WC run on ordered SnS0.5Se0.5 (#141) finished: formation enthalpy = -0.45 eV per atom
MACE-MPA-0 (machine-learned potential) run on LaZr3 (#25) finished: bulk elastic modulus = 63 GPa
PET-MAD-S 1.6 (machine-learned potential) run on Zr2GeSiO8 (I-4) finished: mean κ_lat (T = 300 K) = 10.98 W m⁻¹ K⁻¹, in-plane (⊥ c) lattice thermal conductivity at 300 K = 12.73 W m⁻¹ K⁻¹, lattice thermal conductivity κ_L along c at 300 K = 7.471 W m⁻¹ K⁻¹, average lattice thermal conductivity of the isotopically pure crystal at 300 K = 11.17 W m⁻¹ K⁻¹
BEEF-vdW run on Mg2Ga2S5 (#164) finished: formation enthalpy = -1.11 eV per atom